At the r2SCAN meta-GGA level, the (101) face of Sc₂Ni₂GeTe (I4̄2d, #122) (no spin) shows an ionization potential (IP) of 3.7 eV.

At the r2SCAN meta-GGA level, K₆SrBi (P4/nmm, #129) shows a volume of 67 Å³ per atom.

According to r²SCAN+U, WMoO2(OH)2 (P-1) has an elastic shear modulus of 35 GPa and a Young modulus of 94 GPa.

According to HSE06 hybrid DFT, KIn₂O₃ (I4/mmm, #139) has a computed direct band gap of 2.34 eV and a computed Eg^SOC of 2.32 eV.

Experiment gives CuAlO2 (R-3m) a thermal conductivity of 3.5 W/(m K) (delafossite, 298 K). At the Boltzmann equation in r²SCAN+U level, delafossite CuAlO₂ (R3̄m, #166) (temperature: 300, grain: 20) shows a directionally averaged κL at 300 K (BTE, r2SCAN+U) of 61.63 W/m-K, a smallest principal value of the lattice thermal conductivity tensor at 300 K from the Boltzmann transport equation with r²SCAN+U of 55.95 W/m-K, a lattice thermal conductivity anisotropy κ_max/κ_min at 300 K (r2SCAN+U, BTE) of 1.30, a mean phonon Γ/ω at 300 K (r2SCAN+U BTE) of 1.80 %, a relative contribution of phonon coherences to the lattice thermal conductivity at 300 K (BTE, r2SCAN+U) of 0.28 % and a κl,avg at T = 300 K and grain size d = 20 nm from r²SCAN+U of 16.5 W/m-K.

At the r²SCAN+rVV10 level, ZnInGeN₃ (C222₁, #20) shows a volume of 13 Å³ per atom.

At the r²SCAN+U level, LiNiCr(PO₄)₂ (Pmn2₁, #31) shows a volume of 10 Å³ per atom.

At the r2SCAN meta-GGA level, LiBe2AlS4 (Pna21) shows a computed direct band gap of 4.27 eV.